Simulation summary

α-cristobalite SiO2 (P41212) was studied in optB88-vdW, where its lowest optical phonon frequency at Γ (imaginary shown as negative) equals 77.60 1/cm.